Calculated properties

* orthorhombic PrScS3 (Pnma, no. 62): r2SCAN+rVV10 volume per atom 22.3 Å^3/atom
* orthorhombic TaGaSi (Cmcm, no. 63): HSE06 volume per atom 15.2 Å^3/atom
* orthorhombic BeCo2O4 (Pnma, no. 62): HSE06 volume per atom 8.0 Å^3/atom
* monoclinic Cu2HgIn2S5 (Cm, no. 8): HSE06 volume per atom 22.4 Å^3/atom
* hexagonal LiBC (lithium borocarbide) (P-6m2, no. 187): r2SCAN+rVV10 volume per atom 7.6 Å^3/atom
* BaPdO2 (Pnma): r²SCAN volume per atom 18.8 Å^3/atom
* hexagonal CsLaAu2Bi2 (P63/mmc, no. 194): r²SCAN volume per atom 34.1 Å^3/atom
* triclinic CuC12As4N12F31 (P1, no. 1): HSE06+D3 volume per atom 14.4 Å^3/atom
* monoclinic Cs4Na3CaAsTe3 (C2/m, no. 12): HSE06+D3 volume per atom 36.5 Å^3/atom
* tetragonal NaGdTiO4 (P-421m, no. 113): r²SCAN volume per atom 12.7 Å^3/atom
* triclinic LiMg7Hg23BS32 (P1, no. 1): HSEsol volume per atom 23.7 Å^3/atom
* ScTi2B6 (R-3m): r²SCAN volume per atom 9.0 Å^3/atom